## non-crystalline In-Ga oxide of metal composition In:Ga = 1:1, O atom (bonded to 1 In and 2 Ga; 1.81 Å from the defect) at an O vacancy (charge 0; the missing O was bonded to 1 In and 2 Ga; nearest metals Ga at 1.4 Å, In at 1.9 Å, Ga at 2.2 Å, In at 3.6 Å and Ga at 3.7 Å)
LAK on r²SCAN geometries results
remark: such values missed their lab check; a learned potential made the glass
¹⁷O quadrupole coupling C_Q (eQV_zz/h): 4.53 MHz

## hexagonal TaB2 (space group P6/mmm), vacancy-mediated migration of ruthenium, substitutional on the Ta site, paired with V_Ta
r2SCAN results
Bader charge on Ru at the saddle point: -0.20 e
magnetic moment of Ru at the transition state: 0 μB
relaxation volume at the saddle point: 4.0 Å^3
shortest Ru–B separation in the transition-state geometry: 2.10 Å
shortest Ru–Ta separation in the transition-state geometry: 2.60 Å

## zircon-type ZrSiO4, vacancy on the silicon sublattice, spin-polarized, total moment 2 μB at charge state 0 and 1 μB at charge state -1
HISS results
remark: the same atoms are lower as another defect; such values missed their lab check
vertical transition energy for radiative electron capture, initial charge state 0: 2.85 eV
vertical defect-to-conduction-band transition energy, initial charge -1: 6.12 eV
Eem for hole capture at q = -1 (vertical, if radiative): 1.29 eV
vertical absorption energy for exciting a valence band electron to the defect at charge 0: 4.57 eV

## polar orthorhombic Hf0.5Zr0.5O2 with Ti substituting for 12.5% of the cations, εxx = εyy = -2% referred to the polar phase's (111) plane, this phase's own lowest-energy orientation, one SQS realization, Hf14Zr14Ti4O64
PBEsol results
remark: not checked against measurements
energy above the polar Pca2_1 film: -0.5 meV per formula unit

## 4H-SiC, defect pair of oxygen incorporated on the carbon sublattice and sulfur incorporated on the carbon sublattice, 4H polytype, charge +1, spin 1/2, on the hexagonal site of C and the hexagonal site of C, about C1 symmetry, nucleus: O with 3 Si at 1.77 to 1.87 Å, part of the defect, 1.81 Å from the atom with the most spin
r²SCAN on HSE06 geometries results
remark: probably depends on the cell's size; sensitive to the k-mesh; in a test radical the isotropic part was over 25% off the all-electron value
¹⁷O Fermi contact term: -94.1 MHz
anisotropic part b of the ¹⁷O hyperfine interaction (A∥ = a_iso + 2b): -1.57 MHz

## tetragonal Al3Ti (space group I4/mmm), niobium incorporated on the titanium sublattice, rich limits from the elemental reference phases or the onset of spontaneous vacancy formation, neglecting secondary compound phases
optB86b-vdW on r²SCAN geometries results
remark: not checked against measurements
Nb impurity formation energy in the Ti-rich limit, referenced to bulk Nb: -0.08 eV
Nb impurity formation energy in the Al-rich limit, referenced to bulk Nb: -1.69 eV

## (101) surface of α-cristobalite SiO2 with a single-silanol density of 4.9 nm⁻², Al atom (bonded to 2 C and 2 Cl) of intact adsorbed [AlMe2Cl]2, 0.61 nm⁻² coverage
r²SCAN on r²SCAN+rVV10 geometries results
remark: partly dissociated, with a bond stretched by over 18%
Bader charge on Al in the ground state: 2.30 e
Al Bader charge (core-hole state, incl. hole charge): 2.36 e
extra electrons in the adsorbate's Bader volumes with the core hole relative to the ground state (overestimate of charge transfer): 0.08

## the reaction CH2CH* → CH2C* + H* on Si/Ti-terminated Ti5Si3(0001)
harmonic transition-state theory on r²SCAN+rVV10//rev-vdW-DF2 results
remark: the same calculation in rev-vdW-DF2 missed its lab check on barriers; run without spin, with rev-vdW-DF2's change with spin added; the program warned about an electronic state; an adsorbed atom has sunk below the surface
common logarithm of the rate constant of the back reaction in s⁻¹ per site, at 300 °C and unit coverages: -2.8

## tetragonal MoSi2 (space group I4/mmm), random substitution of silicon by molybdenum, 5.8 per 100 lattice sites, i.e. 9% of the Si sublattice, ferromagnetic initialization
PBEsol results
remark: relaxed without spin
minimum interatomic distance r_min for Mo-Mo pairs: 2.37 Å
shortest Mo–Si distance: 2.40 Å
minimum interatomic distance r_min for Si-Si pairs: 2.42 Å

## amorphous In-Ga-Zn-O (In:Ga:Zn = 1:2:1), O atom (bonded to 3 Ga and 1 Zn; to 3 Ga without the defect; 3.24 Å from the defect) at an O vacancy (charge 0; the missing O was bonded to 1 In and 2 Ga; nearest metals Ga at 1.6 Å, In at 1.9 Å, Ga at 2.4 Å, Zn at 2.8 Å and In at 3.6 Å)
r2SCAN results
remark: such values missed their lab check; a learned potential made the glass
¹⁷O quadrupole coupling C_Q (eQV_zz/h): 4.80 MHz
asymmetry parameter of the nuclear quadrupole interaction: 0.75

## cubic Mo (space group Im-3m), substitutional-interstitial Si-C pair (Si on the Mo site), separated by 3.54 Å, 2 host atoms adjacent to both, 6 Mo around C, 108-site supercell
r2SCAN results
change in total relaxation volume on association of the two defects: 0.0 Å^3
greatest distance moved by a host atom: 0.38 Å
Si Bader charge: -0.53 e
shortest silicon-molybdenum distance: 2.72 Å
off-center displacement of Si: 0.03 Å
C Bader charge: -1.49 e

## sinoite (Si2N2O), defect pair of carbon incorporated on the nitrogen sublattice and an oxygen-on-nitrogen antisite defect, charge +1, spin 1/2, about C1 symmetry, nucleus: O with 2 Si at 1.61 to 1.63 Å, 2.76 Å from the atom with the most spin
DD-PBE0 on HSE06 geometries results
¹⁷O Fermi contact term: -18.1 MHz
anisotropic part b of the ¹⁷O hyperfine interaction (A∥ = a_iso + 2b): -3.15 MHz
eQV_zz/h at the ¹⁷O nucleus: -5.22 MHz
spin density integrated over the atom's Voronoi cell: 0.020 electrons

## the reactant complex of the gas-phase ligand exchange Hf(CH3)3Cl + Al(CH3)3 → Hf(CH3)4 + Al(CH3)2Cl, singlet
ωB97X-D3(BJ) results
d(Hf–Cl) for the bond broken by the reaction: 2.37 Å
Mayer bond order for the hafnium–chlorine bond that undergoes cleavage in the reaction: 1.12
d(Al–C) for the bond broken by the reaction: 2.05 Å
Mayer bond order for the aluminum–carbon bond that undergoes cleavage in the reaction: 0.73
Hf-C internuclear distance for the bond formed in going from reactants to products: 2.56 Å
Hf-C Mayer bond order (bond formed by the reaction): 0.41

## Si52N56H16 model of Si-rich a-SiN:H with 13% hydrogen content, reaction Si-H + HBr → Si-Br + H2 of one molecule with one Si-H bond, one typical site, r(Si–H) = 1.49 Å, CN of attacked Si = 2 H + 2 N, CN of leaving H = 1 Si
transition-state theory on r²SCAN+rVV10 results
remark: not checked against measurements; the glass is a bond-switching model; no tunnelling or back reaction
log₁₀ A (pre-exponential factor A in s⁻¹, with zero-point correction, 25 °C): 13.6
log10 rate coefficient (s⁻¹, molecule already at the bond, 400 °C): 11.4
log₁₀ of the pseudo-first-order rate constant per bond in s⁻¹, in equilibrium with gas at 1 bar and 400 °C: -5.1
log₁₀ A (pre-exponential factor A in s⁻¹, with zero-point correction, 400 °C): 13.4
log10 rate coefficient (s⁻¹, molecule already at the bond, 900 °C): 12.2
log₁₀ of the pseudo-first-order rate constant per bond in s⁻¹, in equilibrium with gas at 1 bar and 900 °C: -0.6

## wurtzite AlN (space group P6_3mc), defect pair of silicon incorporated on the aluminum sublattice and titanium incorporated on the aluminum sublattice, charge-state-specific ground-state geometry
HSE06 results
remark: not checked against measurements
ΔE_form at ε_vol = -1.5% (hydrostatic), q = +1, EF at VBM: 26 meV
ΔE_form at ε_vol = +1.5% (hydrostatic), q = +1, EF at VBM: -24 meV
strain-induced shift in formation energy under -2% in-plane biaxial strain on (001), q = +1, EF = E_VBM: -26 meV
strain-induced shift in formation energy under +2% in-plane biaxial strain on (001), q = +1, EF = E_VBM: 28 meV
formation enthalpy change of the defect in charge state +1 with uniaxial loading along [100] to -1% strain, preferred orientation, Fermi energy at the valence-band edge: -26 meV
formation enthalpy change of the defect in charge state +1 with uniaxial loading along [100] to +1% strain, preferred orientation, Fermi energy at the valence-band edge: -12 meV

## amorphous In-Ga-Zn-O (In:Ga:Zn = 10:1:1), O atom (bonded to 4 In at 2.17 to 2.28 Å), quenched structure 6, no defects
HSE06 on r²SCAN geometries results
remark: such values missed their lab check; a learned potential made the glass
¹⁷O quadrupole coupling C_Q (eQV_zz/h): -2.10 MHz